First-principles data

compound & space group & functional & electron band mass [m₀] \\
\hline
SrTi(PO4)2 & C2/c & r2SCAN meta-GGA & 4.30 \\
GeIBr & P3m1 & r2SCAN+rVV10 & 0.39 \\
CsMnScS$_{3}$ & Cmcm, no. 63 & r2SCAN+rVV10 & 1.50 \\
C$_{16}$H$_{12}$N$_{8}$Zn & C2/c, no. 15 & r2SCAN+rVV10 & 23.00 \\